First-principles data

the reaction Mo(CH2CHCH2)* + O* → Mo* + CH2CH(CH2)O* on Mo(111); RPBE//rev-vdW-DF2 (remark: the saddle has no imaginary mode on a rigid slab; the saddle is only one stage's, and another may be higher; DFT didn't follow the whole path); activation energy E_a (reference: reactants adsorbed separately) 2.25 eV
the reaction CH3C(O)CCHC(CCH)CH(CH)CH2* + O* → CH3C(O)CCHC(CCH)CH(C)CH2* + OH* on Ru(10-15); optB88-vdW//rev-vdW-DF2 (remark: the same calculation in rev-vdW-DF2 missed its lab check); activation energy E_a (reference: reactants adsorbed separately) 1.51 eV
reaction Ir(CH2CHCHCH2)(Cp)* + O* → Ir(CH2CHCHCH2)* + cyclo[CH(O)CHCHCHCH]* on Ir(211); RPBE//rev-vdW-DF2 (remark: the barrier may be far too high, as the path may not begin at the reactant's lowest pose; DFT didn't follow the whole path); activation energy E_a (reference: reactants adsorbed separately) 3.92 eV
elementary step cyclo[CCCH2CH2CCCH2CH]* + O* -> cyclo[CCCH2CHCCCHCH2]* + OH* on the Rh(211) surface; r2SCAN+rVV10//rev-vdW-DF2 (remark: the same calculation in rev-vdW-DF2 missed its lab check; the slab's lower magnetic state isn't used); activation energy E_a (reference: reactants adsorbed separately) 1.44 eV
*MoCl5 + *SiH3 → *MoCl4 + *SiH3Cl on Si-terminated tetragonal-phase MoSi2(112); rev-vdW-DF2 (remark: this method missed its lab check; only an estimate, as no saddle converged; further bonds break past the saddle); activation energy E_a (reference: reactants adsorbed separately) 1.72 eV